rev-vdW-DF2 gives Co(CH2CHCH2)(CO)3 adsorbed on Si-terminated CoSi2(111) precovered with 6.1 CH2CHCH2 per nm² (1.49 nm² cell) (remark: the surface itself rearranges) a max. Co-C bond length (adsorbate) of 2.11 Å, a C–C bond length in the adsorbate of 1.42 Å and a max. C-O bond length (adsorbate) of 1.16 Å.